SiFI on a tetragonal MoSi₂(110) surface terminated by both Mo and Si atoms
functional: rev-vdW-DF2
remark: some starts fell apart, so it may be short-lived
minimum adsorbate–surface Si–Mo distance: 2.39 Å
shortest bond from adsorbate Si to surface Si: 2.70 Å
minimum adsorbate–surface I–Mo distance: 2.90 Å
adsorbate F–Si bond length: 1.62 Å
adsorbate Si–I bond length: 2.69 Å

SiCl₃* on Mo₃Si(110) (Si-terminated) with 4.4 Cl per nm² pre-adsorbed, surface cell area 1.35 nm²
functional: rev-vdW-DF2
minimum adsorbate–surface Si–Mo distance: 2.50 Å
minimum adsorbate–surface Cl–Mo distance: 2.58 Å
maximum Cl-Si bond length within the adsorbate: 2.28 Å